Hf-Sc-Ru-In compound Hf2ScRu4In [P2/m, No. 10] by DFT (r2SCAN) -> mean distance from Hf to its 8 nearest neighbours 2.766 Å, mean distance from Sc to its 8 nearest neighbours 2.788 Å
Hf-Ti-Rh-In compound Hf5TiRh8In2 [P2/m, No. 10] by DFT (r2SCAN) -> mean distance from Hf to its 8 nearest neighbours 2.791 Å, mean distance from Ti to its 8 nearest neighbours 2.677 Å